According to DFT (r2SCAN), AlLaN2 [C2/c, #15] has a magnetization M of 0.00 μB/atom.